ωB97M-V//ωB97X-D3(BJ) predicts that gaseous WCl5(NEt2) (name: pentachloro(diethylamido)tungsten) has a nitrogen 2p content of the orbital vacated by vertical electron removal of 45 %, a chlorine 3p content of the orbital vacated by vertical electron removal of 28 %, a tungsten 5d content of the orbital vacated by vertical electron removal of 12 %, a carbon 2p content of the orbital vacated by vertical electron removal of 9 %, a hydrogen 1s content of the orbital vacated by vertical electron removal of 5 % and a √⟨r²⟩ of the orbital emptied upon vertical ionization of 2.1 Å.